Task: estimate the r²SCAN+rVV10//rev-vdW-DF2 result for the reaction MoOBr2* → MoBr2* + O* on Mo(321) (remark: this method puts whole depositions too far uphill; a pose with a barely broken bond is lower).
Answer: reaction energy at infinite separation of the adsorbed species -0.61 eV

Q: What does r²SCAN+rVV10//rev-vdW-DF2 give for the elementary step B2_ads → 2 B_ads at the Si-terminated CoSi<sub>2</sub>(111) surface (remark: not checked against measurements)?
A: The reaction energy at infinite separation of the adsorbed species is 0.93 eV.

Q: What does rev-vdW-DF2 give for the reaction HCl* + O* → OH* + Cl* on Al-terminated γ-TiAl(110) (remark: not checked against measurements)?
A: The reaction energy at infinite separation of the adsorbed species is -0.28 eV.

Q: What does r²SCAN+rVV10//rev-vdW-DF2 give for SiCl* + H* → HCl* + Si* on NiSi (111), mixed Ni–Si terminated surface (remark: not checked against measurements)?
A: The reaction energy at infinite separation of the adsorbed species is 1.72 eV.

Task: estimate the r²SCAN+rVV10 result for the etch step (*N)2SiF2 + H2O(g) → (*N)SiF2(OH) + *NH (H2O breaking the Si-N back bond; once the site has reacted with 1 HF; the site also has a dative bond to *NH2) on (0001) face of beta-Si<sub>3</sub>N<sub>4</sub> carrying 6.0 OH and 6.0 NH groups per square nanometer (1.50 nm² slab model) (remark: not checked against measurements; other bonds change too; the surface is metastable, as it has a lower form).
Answer: net energy change from non-interacting reactants to product at the preferred site among those tested -1.52 eV

Q: What does rev-vdW-DF2 give for the reaction SiH2F2* → SiH2F* + F* on Si-terminated C49-TiSi2(021) (axes a < c < b) (remark: not checked against measurements)?
A: The reaction energy at infinite separation of the adsorbed species is -0.63 eV.

Task: estimate the optB88-vdW//rev-vdW-DF2 result for the reaction Al(N(CH3)2)2Cl* → Al(N(CH3)2)2* + Cl* on Al-terminated Al3Ti(110) (remark: this method puts whole depositions too far uphill).
Answer: reaction energy at infinite separation of the adsorbed species 0.37 eV

Task: estimate the optB88-vdW//rev-vdW-DF2 result for CH<sub>2</sub>C(O)CHC(C)O* dissociation to CH<sub>2</sub>C(O)CHCC* + O* at the (10-11) surface of ruthenium (remark: not checked against measurements).
Answer: reaction energy at infinite separation of the adsorbed species -0.76 eV

Task: estimate the optB88-vdW//r²SCAN+rVV10 result for the reaction MoO2Cl2 → MoO2Cl* + Cl* on NiAl (110), bare (slab cell with a surface area of 0.92 nm²) (remark: not checked against measurements).
Answer: reaction energy from the separated reactants to the adsorbed products -2.39 eV

Q: What does HSE06-D3(BJ)//r²SCAN+rVV10 give for the reaction [C5H7O2]* + Hf(NEtMe)4 → NEtMe* + [C5H7O2]Hf(NEtMe)3* (Hf(NEtMe)4 = tetrakis(ethylmethylamido)hafnium) at a full inhibitor layer of acetylacetone (enol) (bound by Hacac + OH* → C5H7O2* + H2O; 3.3 per nm²) on a-HfO<sub>2</sub> with a surface OH coverage of 6.7 per nm² (slab cell with a surface area of 1.19 nm²) (remark: not checked against measurements; a product has no bond to the surface, and might desorb; one patch of a glass that a learned potential made)?
A: The reaction energy from the separated reactants to the adsorbed products is -0.62 eV.

Task: estimate the r²SCAN+rVV10 result for the etch step (*Ge)2SiCl2 → the surface without it + SiCl2(g) (SiCl2 leaving; once the site has reacted with 1 Cl2; Ge in place of two of the site's Si neighbours) on Si(100)-(2×1), with one Cl on each dimer atom (1.18 nm² cell) (remark: this method missed its lab check on desorption; includes the strain of a crowded layer).
Answer: ΔE to the separated products 1.23 eV and energy change on desorption of the gaseous product 0.32 eV

Q: What does r²SCAN on r²SCAN+rVV10 geometries give for the reaction Si-O + HF → Si-F + H-O of one molecule with one Si-O bond in reduced-density amorphous SiO<sub>2</sub> (for one representative 1.61 Å Si–O bond, attacked Si coordinated by 4 O, leaving O by 2 Si, Si–O–Si angle 146°) (remark: the same calculation in r2SCAN+rVV10 missed its lab check on reaction energies; the glass is a bond-switching model; the attacked bond doesn't fully break)?
A: The Δ<sub>r</sub>E relative to the infinitely separated molecule and glass, negative if exoergic is 0.34 eV.

Task: estimate the RPBE//r²SCAN+rVV10 result for the reaction GeH3* → GeH2* + H* (decomposition of an adsorbed fragment; the group's H moves to a surface Ge atom that is three or more bonds from its site, and its Ge atom bonds to a surface Ge atom that is two bonds from its site) at the two atoms of one dimer (Ge-GeH3 and Sn-H) on clean Ge(001)-(2×1) apart from the reaction site (lateral cell area of 2.56 nm²) (remark: not checked against measurements).
Answer: E<sub>rxn</sub> to the product, at the best site located -0.15 eV

Task: estimate the rev-vdW-DF2 result for dissociation of adsorbed SiHCl<sub>3</sub> into SiHCl<sub>2</sub>* and Cl* on Si-terminated NiSi<sub>2</sub>(111) (remark: not checked against measurements).
Answer: reaction energy at infinite separation of the adsorbed species -0.91 eV

Q: What does r²SCAN+rVV10//rev-vdW-DF2 give for CNH* dissociation to CN* + H* at the (111) surface of copper (remark: not checked against measurements)?
A: The reaction energy at infinite separation of the adsorbed species is -0.32 eV.

Q: What does RPBE//rev-vdW-DF2 give for the reaction CHC(CF3)O* + O* → CC(CF3)O* + OH* on Rh(211) (remark: not checked against measurements)?
A: The reaction energy at infinite separation of the adsorbed species is -0.52 eV.

Task: estimate the optB88-vdW//rev-vdW-DF2 result for the reaction SiClF* → SiF* + Cl* on Si-terminated NbSi2(10-12) (remark: not checked against measurements).
Answer: reaction energy at infinite separation of the adsorbed species -0.65 eV

Task: estimate the r²SCAN+rVV10//rev-vdW-DF2 result for the reaction CH2C* → CHC* + H* on Si-terminated ZrSi2(021) (axes c < a < b) (remark: not checked against measurements).
Answer: reaction energy at infinite separation of the adsorbed species -0.14 eV

Task: estimate the rev-vdW-DF2 result for the reaction WO(OH)* → WO2* + H* on W(110) (remark: this method puts whole depositions too far uphill).
Answer: reaction energy at infinite separation of the adsorbed species -0.73 eV

Task: estimate the r²SCAN+rVV10//rev-vdW-DF2 result for the elementary step Ir(CH<sub>2</sub>CHCH<sub>2</sub>)* → Ir* + CH<sub>2</sub>CHCH<sub>2</sub>* on the Si termination of IrSi(011) (cell with b < a < c) (remark: this method puts whole depositions too far uphill).
Answer: reaction energy at infinite separation of the adsorbed species 0.74 eV

Task: estimate the r²SCAN+rVV10//rev-vdW-DF2 result for dissociation of adsorbed SiHBr into SiBr* and H* on Si-terminated TaSi<sub>2</sub>(10-12) (remark: not checked against measurements; the surface itself rearranges).
Answer: reaction energy at infinite separation of the adsorbed species -0.30 eV

Task: estimate the optB88-vdW//rev-vdW-DF2 result for Pt(CH<sub>3</sub>)<sub>2</sub>(CO)<sub>2</sub>(ads) → Pt(CH<sub>2</sub>)(CH<sub>3</sub>)(CO)<sub>2</sub>(ads) + H(ads) on Si-terminated PtSi(011) (axes b < a < c) (remark: this method puts whole depositions too far uphill).
Answer: reaction energy at infinite separation of the adsorbed species -0.81 eV

Q: What does optB88-vdW//rev-vdW-DF2 give for dissociation of adsorbed Mo(OH)Cl<sub>4</sub> into MoOCl<sub>4</sub>* and H* on Si-terminated Mo<sub>3</sub>Si(110) (remark: this method puts whole depositions too far uphill)?
A: The reaction energy at infinite separation of the adsorbed species is 0.00 eV.

Task: estimate the rev-vdW-DF2//r²SCAN+rVV10 result for the reaction O-H* + HfCl4 → O-HfCl3* + HCl (first ligand exchange) on hydroxylated hexagonal-phase La<sub>2</sub>O<sub>3</sub> (0001) (OH coverage = 10.0 nm⁻²) (lateral cell area of 1.20 nm²) (remark: not checked against measurements).
Answer: E<sub>rxn</sub> at the most stable site found (separated products vs. separated reactants) -2.46 eV